First-principles data

3C-SiC, Au-for-Si substitution (AuSi), 3C polytype, charge -1, spin 1, about C3v symmetry, nucleus: Si with 4 C at 1.83 to 1.89 Å, 3.16 Å from the atom with the most spin, mean of 3 alike by DFT-HSE06 (remark: the ground state is unsure; the isotropic part lacks core polarization) => ²⁹Si a_iso 8.58 MHz, axial spin-dipolar term b of the ²⁹Si A-tensor (A∥ = a_iso + 2b) 0.19 MHz
zircon-type HfSiO4, Ti-for-Hf substitution (TiHf), charge -1, spin 1/2, about D2d symmetry, nucleus: Si with 4 O at 1.61 to 1.63 Å, 3.6 Å from the atom with the most spin, mean of 4 alike by PBEsol on HSE06 geometries (remark: the isotropic part lacks core polarization) => ²⁹Si a_iso 0.89 MHz, axial spin-dipolar term b of the ²⁹Si A-tensor (A∥ = a_iso + 2b) 0.35 MHz
Si-I, Na–Au complex (Na_{i}–Au_{Si}), charge -1, spin 1/2, about C1 symmetry, nucleus: Si with 4 Si at 2.33 to 2.36 Å, 5.94 Å from the atom with the most spin by PBEsol on HSE06 geometries (remark: the isotropic part lacks core polarization) => ²⁹Si a_iso -17.2 MHz, axial spin-dipolar term b of the ²⁹Si A-tensor (A∥ = a_iso + 2b) -3.19 MHz
β-Si3N4 in P63/m, Hg on Si's site, charge -3, spin 1/2, about Cs symmetry, nucleus: Si with 4 N at 1.65 to 1.77 Å, 2.9 Å from the atom with the most spin, mean of 2 alike by PBEsol on HSE06 geometries (remark: this charge is never the stable one; the isotropic part lacks core polarization) => ²⁹Si a_iso 4.33 MHz, axial spin-dipolar term b of the ²⁹Si A-tensor (A∥ = a_iso + 2b) -0.59 MHz